SiH4 adsorbed on bare Pt(111), coverage 0.94 per nm², reacted: split into SiH (on Pt) and 3 × H (on Pt), 3 Si-H bonds opened by rev-vdW-DF2 => shortest interfacial Si-Pt bond, adsorbate Si to substrate Pt 2.29 angstrom